Simulation summary

N site occupied by F in a stack of amorphous HfO2 between two TiN(001) contacts with an extra 5.2 O per nm², in the electrode's outer plane at interface 1, at a site bonded to 1 Hf + 5 Ti, 8.6×10¹³ per cm² / DFT-PBEsol (remark: one site in one model; includes another atom's leaving its site; includes a wider rearrangement of the stack; not checked against measurements) / formation energy at the electrode's Fermi level (against F2 molecules and N2 molecules): -2.85 eV